Computed values

the gas-phase reaction SiMe3(NiPr2) → SiMe3 + NiPr2 was studied in CCSD(T)//PBE0-D3(BJ) (remark: not checked against measurements), where its DH_298 (bond dissociation enthalpy) equals 385.6 kJ/mol.

an isolated pair of neutral Sn and Cs atoms (lowest electronic state found, relative to the separate atoms) was studied in scalar-relativistic Hartree-Fock (remark: not checked against measurements), where its pair potential V(r) at r = 2.4 Å equals 3.304 eV, its pair potential V(r) at r = 2.6 Å equals 1.556 eV, its pair potential V(r) at r = 2.8 Å equals 0.298 eV and its pair potential V(r) at r = 3 Å equals -0.455 eV.

Within PBEsol on HSE06 geometries, Al on Si's site next to interstitial Cr in diamond cubic Si (space group Fd-3m) (charge 0, spin 5/2, about C3v symmetry, nucleus: Si with 4 Si at 2.35 to 2.36 Å, 4.5 Å from the atom with the most spin, mean of 6 alike) (remark: the isotropic part lacks core polarization) is found to have an A_iso(²⁹Si) of -3.83 MHz and a ²⁹Si anisotropic HFCC A_aniso (A∥ = A_iso + 2A_aniso) of -0.17 MHz.

Within PBEsol ΔSCF on r²SCAN+rVV10 geometries, a surface Ru atom (bonded to H and 9 Ru; level with the adsorbate-free surface's top heavy atom; one of 4 alike) beside reacted Mo(C6H6)2 (split into C12H10Mo (on Ru) and 2 × H (on Ru)) on bare Ru(0001) (coverage 0.99 per nm²) (remark: its lab check passed, but had no case like this; other products may be lower) is found to have a Ru 3d5/2 binding energy (referenced to the Fermi level, calibrated to one measured line) of 279.67 eV and a Ru 3d5/2 BE shift from the substrate signal of -0.32 eV.